NiCoCrO4 in P4_122; r²SCAN+U; conduction-band density-of-states effective mass: 4.7 m_0; 300 K effective density of conduction-band states NC: 2.5e+20 cm⁻³; energy of the next same-spin conduction band above the lowest conduction band: 0.00 eV; energy offset to the CBM of the other spin channel: 2.67 eV; hole effective mass: 2.4 m_0; DOS effective mass m*_DOS (holes): 1.5 m_0
SrSb2B4O12 in C2/c; DFT (r2SCAN); O 2p electron count per atom (filled states): 5.0; centroid of the occupied O 2p PDOS (E_VBM = 0): -2.63 eV
BaNi2In5 in Immm; DFT (r2SCAN); plasma energy ħω_p: 4.18 eV; square root of the mean-square Fermi velocity: 7.05 ×10⁵ m/s; product of resistivity and mean free path: 21.3 ×10⁻¹⁶ Ω m²; lowest free-carrier plasma energy: 3.60 eV; plasma frequency along the direction where it is highest: 4.90 eV; ρ0λ along the best axis: 15.7 ×10⁻¹⁶ Ω m²
C7H8Br2Pd in Pnma; r²SCAN+rVV10 shifted to the HSE06 gap; direct absorption edge (α = 1 μm⁻¹): 3.23 eV; calculated E_onset − Eg: 0.11 eV; direct absorption edge (α = 10 μm⁻¹): 3.49 eV; absorption coefficient at 589 nm from direct transitions: 0.00 per μm; ideal solar cell efficiency for a 0.5 μm thick absorber with direct absorption only: 2.6 %
KNp2Se6 in Immm; r²SCAN+rVV10; principal EFG component Vzz at the K site: 0.25 ×10²¹ V/m²; EFG asymmetry (K): 0.80; magnitude of e²qQ/h at the K site: 0.361 MHz; frequency of the uppermost K NQR line: 0.199 MHz
YbBi2O4I in P4/mmm; DFT (r2SCAN); principal EFG component Vzz at the Bi site: -22.2 ×10²¹ V/m²; EFG asymmetry (Bi): 0.00; magnitude of e²qQ/h at the Bi site: 227 MHz; frequency of the uppermost Bi NQR line: 37.8 MHz; principal EFG component Vzz at the O site: 5.87 ×10²¹ V/m²; EFG asymmetry (O): 0.78
RbKPb2Sb2 in P3m1; r²SCAN + SOC; valence-band spin-splitting energy: 230 meV; CB spin splitting: 370 meV; spin-splitting parameter α of the conduction band: 2.0 eV Å
ordered Mg0.4Cd0.2Zn0.4Te in I-4m2; r²SCAN+rVV10; electron mass m* in the basal (ab) plane: 0.15 m_0; electron mass parallel to the c-axis: 0.18 m_0
C24H46Cl2P2Pd in P-1; r²SCAN+rVV10 shifted to the HSE06 gap; direct absorption edge (α = 1 μm⁻¹): 4.40 eV; calculated E_onset − Eg: 0.23 eV; direct absorption edge (α = 10 μm⁻¹): 4.43 eV; absorption coefficient at 589 nm from direct transitions: 0.00 per μm; ideal solar cell efficiency for a 0.5 μm thick absorber with direct absorption only: 0.0 %
LaPd5Au2 in I4/mmm; DFT (r2SCAN); formation enthalpy: -0.46 eV atom⁻¹
Co2TeO3 in C2/c; r²SCAN+U; Bader partial charge averaged over Co sites: 1.30 e; Bader partial charge averaged over Te sites: 1.14 e; Bader partial charge averaged over O sites: -1.25 e
TiCu2P2 in P-3m1; DFT (r2SCAN); Bader partial charge averaged over Ti sites: 1.57 e; Bader partial charge averaged over Cu sites: 0.30 e; Bader partial charge averaged over P sites: -1.08 e
MnRh3As4 in Pm; DFT (r2SCAN); net spin moment: 0.00 Bohr magnetons per atom
CrPt2Zn in I4/mmm; DFT (r2SCAN); reflectivity (450 nm): 61 %; reflectivity (550 nm): 67 %; reflectivity (633 nm): 67 %; reflectivity (650 nm): 66 %
Na3Pu2VSe6 in C2/m; hybrid DFT (HSE06); calculated minimum direct band gap: 0.88 eV
TaW2 in I4/mmm; DFT (r2SCAN); density of states at the Fermi level: 0.38 per eV per atom
ScRhGa5 in P4/mmm; DFT (r2SCAN); Fermi-level DOS projected onto Sc 3d orbitals (per eV per Sc atom): 0.42; Fermi-level DOS projected onto Rh 4d orbitals (per eV per Rh atom): 0.28; Fermi-level DOS projected onto Ga 4s orbitals (per eV per Ga atom): 0.036; Fermi-level DOS projected onto Ga 4p orbitals (per eV per Ga atom): 0.18
Sc4RuTe in P2_1/m; DFT (r2SCAN); Im ε_inter at ħω = 3 eV: 15; Im ε_inter at ħω = 5 eV: 7.9
LaV2O6(IO3) in Pbcm; DFT (r2SCAN); La 5d electron count per atom (filled states): 1.0; centroid of the occupied La 5d PDOS (E_VBM = 0): -2.87 eV; La 4f electron count per atom (filled states): 0.2; centroid of the occupied La 4f PDOS (E_VBM = 0): -1.82 eV; V 3d electron count per atom (filled states): 2.9; centroid of the occupied V 3d PDOS (E_VBM = 0): -3.11 eV
Rb2CuBrF6 in I4/mmm; DFT (r2SCAN); Rb 4p electron count per atom (filled states): 6.0; centroid of the occupied Rb 4p PDOS (E_VBM = 0): -8.83 eV; Cu 3d electron count per atom (filled states): 8.9; centroid of the occupied Cu 3d PDOS (E_VBM = 0): -2.54 eV; Br 4p electron count per atom (filled states): 4.4; centroid of the occupied Br 4p PDOS (E_VBM = 0): -1.55 eV
Am3TaO7 in Cmcm; DFT (r2SCAN); formation enthalpy: -3.29 eV atom⁻¹
MnAl2 in Cmcm; DFT (r2SCAN); reflectivity (450 nm): 56 %; reflectivity (550 nm): 55 %; reflectivity (633 nm): 60 %; reflectivity (650 nm): 60 %
Ti3Fe2Sn3 in P-62m; DFT (r2SCAN); magnitude of the Fe spin magnetic moment with spin-orbit coupling: 2.15 μ_B
Ca3Au4Ge4 in Immm; DFT (r2SCAN); plasma energy ħω_p: 4.36 eV; square root of the mean-square Fermi velocity: 6.00 ×10⁵ m/s; product of resistivity and mean free path: 16.6 ×10⁻¹⁶ Ω m²; lowest free-carrier plasma energy: 4.06 eV; plasma frequency along the direction where it is highest: 4.77 eV; ρ0λ along the best axis: 14.9 ×10⁻¹⁶ Ω m²